Formula & Space group & Functional & Result & experimental value \\
\hline
Rb$_2$LiLuSb$_2$ & Ibam & r²SCAN+rVV10 & distance to the next valence band 0.57 eV & - \\
MnZn$_2$ & I4/mmm & r²SCAN & resistivity times mean free path along worst axis 9.15 ×10⁻¹⁶ Ω m²; spin polarisation of current 43 % & - \\
GdNi$_9$In$_2$ & P4/mbm & r²SCAN & formation energy -0.21 eV/atom & - \\
Tl2CeUO6 & Fm-3m & r²SCAN & mean electron effective mass 47.00 m_e & - \\
TlSe-type TlInTe$_2$ & - & HSE06 & calculated least direct gap 1.08 eV; calculated band gap with spin-orbit coupling 0.84 eV; calculated least direct gap with spin-orbit coupling 0.87 eV & band gap 0.86 eV (indirect) \\
FrK$_2$Br$_3$ & P$\bar{3}$m1 & r²SCAN+rVV10 & volume 39.4 Å³/atom & - \\
In$_5$SnBi$_2$ & Pbam & r²SCAN+rVV10 & band centre from the Fermi level (filled shells, Sn 5p) -3.12 eV; electrons per atom (filled shells, Bi 6s) 1.8; band centre from the Fermi level (filled shells, Bi 6s) -10.66 eV; electrons per atom (filled shells, Bi 6p) 3.0; band centre from the Fermi level (filled shells, Bi 6p) -2.88 eV & - \\
Ca$_2$MgRuO$_6$ & P2$_1$/c & r²SCAN & elastic constant (C11) 236 GPa; elastic constant (C12) 105 GPa; elastic constant (C13) 101 GPa; elastic constant (C22) 236 GPa; elastic constant (C23) 101 GPa; elastic constant (C33) 250 GPa & - \\
KNa$_2$AsO$_4$ & I$\bar{4}$2m & HSE06 & calculated band gap 5.54 eV & - \\
C$_7$H$_7$N$_5$O$_2$S & P$\bar{1}$ & r²SCAN+rVV10 & formation energy -0.09 eV/atom & - \\
CaSc$_2$PaS$_6$ & R3 & r²SCAN & formation energy -2.11 eV/atom & - \\
CsCdTiCl6 & C2, monoclinic & r²SCAN+U+rVV10 & formation energy -1.81 eV/atom & - \\
HoRhSi & Pnma & r²SCAN & mean Bader basin volume (Ho) 15.3 Å³; mean Bader basin volume (Rh) 20.7 Å³; mean Bader basin volume (Si) 16.9 Å³ & - \\
Ca$_4$SbAsO & I4mm & r²SCAN shifted to the HSE06 gap & refractive index at 589 nm (across c) 3.27; refractive index at 589 nm (along c) 2.94 & - \\
La$_6$As$_3$P$_2$S & C2/m & r²SCAN+rVV10 & unscreened plasma energy of free electrons 2.89 eV; least unscreened plasma energy over polarisations 2.82 eV; lowest plasmon 0.87 eV; width of clear window above plasmon 0.36 eV; sunlight absorbed by an opaque piece 67 %; daylight through a 10 nm film 49 % & - \\
Zn2Co3O8 & P63mc & r²SCAN+U & elastic constant (C11) 340 GPa; elastic constant (C12) 135 GPa; elastic constant (C13) 118 GPa; elastic constant (C33) 225 GPa; elastic constant (C44) 45.3 GPa & - \\
Y$_2$PoO$_2$ & I4/mmm & r²SCAN & mean electron effective mass 1.50 m_e & - \\
TlBa$_2$NpF$_8$ & I$\bar{4}$m2 & HSE06 & calculated least direct gap 3.33 eV & - \\
RbCuPS$_4$ & I4/mcm & r²SCAN+rVV10 & net magnetic moment 0.00 μB/atom & - \\
Tl$_3$PmDy$_2$S$_6$ & C2/m & r²SCAN+rVV10 & band centre from the valence band top (filled shells, S 3p) -2.57 eV & - \\
CsLi$_2$BaBr$_5$ & P4/mmm & r²SCAN+rVV10 & quadrupole coupling size (Li) 0.011 MHz; highest NQR line (Li) 0.006 MHz; field gradient Vzz (Ba) -1.45 ×10²¹ V/m²; field gradient's asymmetry (Ba) 0.00; quadrupole coupling size (Ba) 8.29 MHz; highest NQR line (Ba) 4.14 MHz & - \\
Mn3N4 & Pnma & r²SCAN & states at the Fermi level per eV per atom of its element (Mn 3d) 0.33; states at the Fermi level per eV per atom of its element (N 2p) 0.074 & - \\
MgGa$_6$Al$_2$ & C2/c & HSE06 & calculated band gap 0.00 eV & - \\
ordered Zr$_{0.5}$Ti$_{0.5}$PtSn & Pm & r²SCAN shifted to the HSE06 gap & refractive index at long wavelengths 4.05; electronic permittivity 16.4; refractive index at 589 nm 6.21; birefringence at long wavelengths 0.010; birefringence at 589 nm 0.131; onset of direct absorption at 1 per μm 1.78 eV & - \\